Calculated properties

DFT (LDA) predicts that monoclinic Al2Ga3P5(100) surface [C2] (17.2 Å film) has an electron affinity of 3.69 eV.